First-principles data

Cu3 Mn1 O6 [Cmmm] by r2SCAN+U => volume 10 Å³/atom